DFT results

PBEsol run on polar orthorhombic (Pca21) HfO2 with Be on 9.38% of the cation sites and compensating vacancies on 4.69% of the O sites, zero pressure, one Hf29Be3O61 SQS (remark: the polar phase is strongly distorted; a more distorted form of the stress-free polar phase is lower) finished: mean static relative permittivity at constant strain = 23.0, κ along the long axis a (static, fixed strain) = 20.0, static relative permittivity εr along the b axis at constant strain = 23.4, static dielectric tensor component ε33 at fixed strain, with 3 along the polar axis c = 25.6
r2SCAN+rVV10 run on (101) surface of α-cristobalite SiO2 with a single-silanol density of 4.9 nm⁻², O atom (in Cl3H2Hf2O3; bonded to 2 Hf) of the adsorbed product of the step Hf-O-H* + HfCl4 → Hf-O-HfCl3* + HCl (earlier: HfCl4 binds at O-H and loses Cl as HCl, then H2O replaces the grafted group's Cl with OH, releasing HCl (three times)), at a coverage of 0.61/nm² (remark: the product may have lower forms) finished: smallest bonded O–Hf distance = 1.94 Å, O-Hf bond length (max) = 1.96 Å, height above the topmost non-hydrogen atom of the adsorbate-free surface = 1.7 Å